Computed values

Task: estimate the HSE06 hybrid DFT result for NaAgBaFeV2O8 in P3m1 (+2% biaxial strain in the (0001) plane, other dimensions held) (remark: doubtful: a missing or small moment may come from starting with too little spin, or none).
Answer: shortest center-to-vertex distance in the Fe coordination polyhedron 2.023 Å and d_max from Fe to its first coordination shell 2.028 Å

Q: What does B1WC give for ScTeCl in Pmmn?
A: The calculated bandgap energy is 1.29 eV.

Task: estimate the r2SCAN meta-GGA result for Au2 Se4 Sn1 Sr1 in I222, #23 (under 4 GPa).
Answer: d_max from Sr to its first coordination shell 3.133 Å and relative volume change -10.87 %

Q: What does PBEsol+D3(BJ)-ATM give for C1 F1 N1 in Pmmn, #59 (remark: doubtful: it relaxed to a cell whose proportions differ from the given one's by over 8%)?
A: The calculated minimum direct energy gap is 5.573 eV.

Q: What does PET-OMat-S (machine-learned potential) give for Fe1 Ni2 Pd6 in Fmmm, #69 (+1.2% biaxial strain parallel to (001))?
A: The average volume per atom is 14.1 Å³ per atom.

Task: estimate the vdW-DF3-opt1 result for Mo1 Se6 W2 in P-6m2, #187 (+1.5% biaxial strain parallel to (0001)).
Answer: calculated bandgap energy 0.89 eV

Q: What does MACE-MPA-0 (machine-learned potential) give for Au3 Fe1 Ti4 in P4/mmm, #123?
A: The C44 is 59.86 GPa, the Voigt-Reuss-Hill Poisson ratio ν_VRH is 0.369, the vL (polycrystal) is 4.153 km/s, the polycrystalline transverse sound velocity is 1.894 km/s and the Debye temperature derived from elastic moduli is 251.5 K.

Task: estimate the SevenNet-l3i5 (machine-learned potential) result for As1 Na2 Sb1 Zn2 in P-4m2, #115 (remark: without LO-TO splitting).
Answer: highest-frequency Γ mode without LO–TO splitting 182 1/cm

Q: What does r²SCAN+D3(BJ) give for CuInTe2 (copper indium telluride) in Pm, #6 (remark: doubtful)?
A: The me* is 0.24 m_0.
Experiment gives CuInTe2 (I-42d) an electron mass of 0.155 m_e (density-of-states, donor degeneracy factor 1/2 assumed, carrier concentration vs temperature).

Q: What does HSE06+D3 give for C8H6O4S2W in P-1, #2 (under 3 GPa)?
A: The calculated bandgap energy is 2.32 eV.

Task: estimate the HSE06 hybrid DFT result for Ag2 Ta1 in Immm, #71.
Answer: average volume per atom 17.2 Å³ per atom

Task: estimate the r²SCAN+D3(BJ) result for C2H4N2Te2 in P21/c (on the lattice of C2H4N2Se2).
Answer: hole effective mass (harmonic mean over directions) 0.793 m_0